DFT results

1. monoclinic SrEuCa2Mg2P2As2 in Cm, no. 8, 1:1 superlattice: DFT-PBEsol D(E) averaged from about 0.4 eV below to about 0.4 eV above EF 0.868 states/eV per atom, spin polarization ratio near the Fermi energy 96.58 %, largest single-site spin moment (m_max) 6.583 μB